## ZrTe3 (P21/m)
r²SCAN+rVV10 results
spin polarisation of the current, negative for the minority spin: 0.0 %
root-mean-square Fermi velocity: 6.33 10⁵ m/s
lowest plasma frequency of any direction: 0.73 eV
resistivity times mean free path: 32.8 10⁻¹⁶ Ω m²
resistivity times mean free path, along the best axis: 15.2 10⁻¹⁶ Ω m²
resistivity times mean free path, along the worst axis: 338.9 10⁻¹⁶ Ω m²

## Rh<sub>3</sub>Ti<sub>4</sub> (R-3)
DFT (r2SCAN) results
spin polarisation of the current, negative for the minority spin: 0.0 %
lowest plasma frequency of any direction: 2.57 eV
highest plasma frequency of any direction: 3.34 eV
resistivity times mean free path: 15.4 10⁻¹⁶ Ω m²
resistivity times mean free path, along the best axis: 11.8 10⁻¹⁶ Ω m²
resistivity times mean free path, along the worst axis: 18.2 10⁻¹⁶ Ω m²